Simulation summary

formula	system	functional	remark	result
antipolar orthorhombic (Pbca) HfO2 co-doped with 6.25 cat.% Y and 6.25 cat.% P	σ = 0, single SQS configuration, Hf28Y2P2O64	r2SCAN	not checked against measurements	energy relative to the polar orthorhombic Pca2_1 phase 15.5 meV per formula unit
exchange reaction GeCl4(g) + GeH4(g) → GeHCl3(g) + GeH3Cl(g)	-	ωB97M-V//ωB97X-D3(BJ)	not checked against measurements	enthalpic barrier at 298 K from infinitely separated reactants along the singlet reaction path 184.3 kJ/mol
bare rutile TiO2(110)	reaction NH3 → NH2* + H* (dissociative adsorption), 1.15 nm² cell	r2SCAN+rVV10	this method missed its lab check on barriers; sensitive to the slab's thickness	activation energy from the adsorbed state 0.77 eV; transition state energy with respect to the isolated reactants -0.64 eV; backward reaction barrier 0.03 eV
Si0.5Ge0.5(100)-(2×1), with one H on each dimer atom	surface Ge atom (bonded to H and 2 Ge, and to C of the adsorbate; 0.1 Å above the adsorbate-free surface's top heavy atom) beside reacted C2H2 (inserted into a surface Ge-Si bond), coverage 0.82 per nm²	r2SCAN+rVV10	one random arrangement of the alloy; other products may be lower	d_Ge-H 1.54 Å; shortest Ge–Ge bond length 2.43 Å; longest Ge-Ge bond distance 2.44 Å; bond length between surface Ge and adsorbate C 1.95 Å